First-principles data

We ran HSE06 on r2SCAN geometries on a Zn atom (bonded to 4 O at 1.89 to 2.06 Å) (the higher in coupling of 2 such) in amorphous InGaZnO4 (defect-free, quenched sample 4) (remark: such values missed their lab check; a learned potential made the glass) and found that its quadrupole coupling C_Q of ⁶⁷Zn is -18.5 MHz.